With r²SCAN+rVV10, we obtain for a Si dangling bond (backed by three O) near the interface of SiO2 on Si(001) under 1.5% biaxial tension (3.6 Å into the amorphous SiO2 from interface 2, total charge 0, reaction: Si• + H2 → Si-H + H) (remark: one path at one site in one model; the same calculation in HSE06 missed its lab check) an energy of the initial state with respect to the neutral dangling bond plus free H2 of -0.10 eV, a TS energy referenced to the separated reactants, neutral dangling bond and gas-phase H2 of 0.38 eV, a ΔE_FS vs. DB⁰ + H2(g) of 0.30 eV and a reaction energy from isolated reactants to isolated products of 0.43 eV.